Within r2SCAN on r2SCAN+rVV10 geometries, a surface W atom (bonded to 10 W, and to Cl and In of the adsorbate; 0.1 Å above the adsorbate-free surface's top heavy atom) beside reacted InCl3 (split into In (on W) and 3 × Cl (on W)) on bare W(110) (coverage 0.88 per nm²) (remark: other products may be lower) is found to have a Bader charge of W (ground state) of 0.17 e and a Bader charge of W (with the core hole, counting its charge) of -0.41 e.